First-principles data

NbTiC (P3m1)
functional: DFT (PBE)
V/N: 13.6 Å3/atom